| compound | space group | method | enthalpy of formation [eV/atom] |
|---|---|---|---|
| Sn2GeS3 | #164 | PBE | -0.4 |